{"formula": "GaPt₃O₈", "sg": "R3̄m", "case": "neutral Ga on the Pt site, 24-atom cell, from the pure elements", "xc": "optB88-vdW", "remark": "doubtful: it includes the strain energy of another functional's geometry", "formation energy [eV]": -2.42}
{"formula": "ordered Ga₀.₃₇₅Al₀.₆₂₅P", "sg": "R3m", "case": "neutral Al on the P site (site 7 of 8), 48-atom cell, from the pure elements", "xc": "PBEsol", "formation energy [eV]": 4.01}
{"formula": "BiPt₆Mg", "sg": "P4/mmm", "case": "neutral Bi vacancy, 32-atom cell, from the pure elements", "xc": "PBEsol", "formation energy [eV]": 1.73}
{"formula": "Al₄Ga₃AuBa₂", "sg": "P4̄m2", "case": "neutral Al on the Ga site (4-fold site), 30-atom cell, from the pure elements", "xc": "r²SCAN", "formation energy [eV]": 0.24}
{"formula": "Bi₂VZr₃Hf₃", "sg": "P31m", "case": "neutral Zr on the Bi site, 27-atom cell, from the pure elements", "xc": "r²SCAN", "formation energy [eV]": 2.43}
{"formula": "TiZr₂S₆", "sg": "P3̄m1", "case": "neutral Zr on the Ti site, 36-atom cell, from the pure elements", "xc": "PBEsol", "remark": "doubtful: it includes the strain energy of another functional's geometry", "formation energy [eV]": -1.02}
{"formula": "Sr2InSbO6", "sg": "P21/c", "case": "neutral Sr-on-Sb antisite, 40-atom cell, from the pure elements", "xc": "PBEsol", "remark": "doubtful", "formation energy [eV]": 5.10}
{"formula": "NiRuTa₂Si₂", "sg": "R3m", "case": "neutral Si on the Ni site, 24-atom cell, from the pure elements", "xc": "SevenNet-0 (machine-learned potential)", "formation energy [eV]": 1.31}
{"formula": "PtSeTe", "sg": "P3̄m1", "case": "neutral Pt vacancy (next to 3 Se and 3 Te), 36-atom cell, from the pure elements", "xc": "PET-OMat-S (machine-learned potential)", "remark": "doubtful: it includes the strain energy of another functional's geometry", "formation energy [eV]": 2.30}
{"formula": "AlInBSb₃", "sg": "Imm2", "case": "neutral Sb on the Al site, 30-atom cell, from the pure elements", "xc": "HSE06", "remark": "doubtful: it includes the strain energy of another functional's geometry", "formation energy [eV]": 2.31}
{"formula": "NbTa₂VC₄", "sg": "I4̄m2", "case": "neutral vanadium on the Ta site (site 1 of 2), 32-atom cell, from the pure elements", "xc": "LDA", "remark": "doubtful: it includes the strain energy of another functional's geometry", "formation energy [eV]": 0.76}
{"formula": "CoHfSi", "sg": "P4/nmm", "case": "neutral Si on the Co site, 24-atom cell, from the pure elements", "xc": "r²SCAN", "formation energy [eV]": 0.82}
{"formula": "Al₃Ga₃As₂Sb₄", "sg": "Pmm2", "case": "neutral Ga on the Sb site (site 1 of 3), 24-atom cell, from the pure elements", "xc": "PBEsol", "remark": "doubtful", "formation energy [eV]": 1.44}
{"formula": "SnAuZr₆", "sg": "Pm3̄", "case": "neutral Zr vacancy, 32-atom cell, from the pure elements", "xc": "MACE-MPA-0 (machine-learned potential)", "formation energy [eV]": 1.91}
{"formula": "ordered W₀.₇₅Mo₀.₂₅S₁.₇₅Se₀.₂₅", "sg": "Pm", "case": "neutral interstitial Se, 24-atom cell, from the pure elements", "xc": "optB88-vdW", "remark": "doubtful: it includes the strain energy of another functional's geometry", "formation energy [eV]": 3.06}
{"formula": "ordered PtS₀.₄Se₁.₂Te₀.₄", "sg": "Cm", "case": "neutral Te vacancy (site 1 of 2), 30-atom cell, from the pure elements", "xc": "LDA", "remark": "doubtful: it includes the strain energy of another functional's geometry", "formation energy [eV]": 2.23}
{"formula": "Pd9AuIn2", "sg": "P4/mmm", "case": "neutral Pd vacancy (site 2 of 4), 24-atom cell, from the pure elements", "xc": "PET-OMAD-S (machine-learned potential)", "formation energy [eV]": 1.18}
{"formula": "BaGeP₂", "sg": "I4̄2d", "case": "neutral P vacancy, 32-atom cell, from the pure elements", "xc": "r²SCAN", "formation energy [eV]": 1.41}
{"formula": "Ba2Au3Zn4Al", "sg": "P-4m2", "case": "neutral Zn vacancy (site 2 of 3), 40-atom cell, from the pure elements", "xc": "MS-PBEl", "remark": "doubtful: it includes the strain energy of another functional's geometry", "formation energy [eV]": 0.69}
{"formula": "Sn₃Pb₅SeTe₇", "sg": "Cm", "case": "neutral Sn vacancy (site 1 of 3), 48-atom cell, from the pure elements", "xc": "r²SCAN", "remark": "doubtful", "formation energy [eV]": 1.04}
{"formula": "Al₃Co₂Ti", "sg": "P4/mmm", "case": "neutral Co vacancy, 24-atom cell, from the pure elements", "xc": "HSE06", "remark": "doubtful: it includes the strain energy of another functional's geometry", "formation energy [eV]": 1.01}
{"formula": "GeSi₅", "sg": "P6₃mc", "case": "neutral Si vacancy (site 3 of 5), 48-atom cell, Ge-rich", "xc": "r²SCAN", "remark": "doubtful: the cell, or its vacuum, may be too small for this result", "formation energy [eV]": 2.94}
{"formula": "BiAg₂SrF₈", "sg": "P1̄", "case": "neutral Ag vacancy, 36-atom cell, from the pure elements", "xc": "PBEsol", "formation energy [eV]": 1.23}
{"formula": "Zn₃Cd₂MgO₆", "sg": "Pm", "case": "neutral Cd vacancy (site 2 of 2), 24-atom cell, from the pure elements", "xc": "r²SCAN", "formation energy [eV]": 5.11}
{"formula": "In2Al6P5As3", "sg": "P3m1", "case": "neutral P vacancy (site 1 of 5), 48-atom cell, from the pure elements", "xc": "r²SCAN", "formation energy [eV]": 4.62}
{"formula": "RhRb₃F₆", "sg": "P1̄", "case": "neutral Rb vacancy (6-fold site), 30-atom cell, from the pure elements", "xc": "PBEsol", "formation energy [eV]": 3.20}
{"formula": "GaIn₅P₆", "sg": "C222", "case": "neutral interstitial P, 24-atom cell, from the pure elements", "xc": "r²SCAN", "formation energy [eV]": 3.51}
{"formula": "Pd₆La₂B", "sg": "P3̄m1", "case": "neutral interstitial B, 27-atom cell, from the pure elements", "xc": "PBEsol", "formation energy [eV]": 1.36}
{"formula": "Sr2Pd3InSn4", "sg": "P-4m2", "case": "neutral Sn vacancy (site 3 of 3), 30-atom cell, from the pure elements", "xc": "HSE06", "remark": "doubtful: it includes the strain energy of another functional's geometry", "formation energy [eV]": 1.11}
{"formula": "CaAlB3O7", "sg": "Cmme", "case": "neutral Al vacancy, 48-atom cell, from the pure elements", "xc": "MACE-MPA-0 (machine-learned potential)", "formation energy [eV]": 11.48}
{"formula": "Al₈CoTi₃", "sg": "P2/m", "case": "neutral Al vacancy (site 4 of 5), 24-atom cell, from the pure elements", "xc": "MACE-MPA-0 (machine-learned potential)", "formation energy [eV]": 2.13}
{"formula": "Al₄CuRuW₂", "sg": "Pmm2", "case": "neutral Al vacancy (next to 6 Al, 2 Ru and 4 W), 32-atom cell, from the pure elements", "xc": "PBEsol", "formation energy [eV]": 2.50}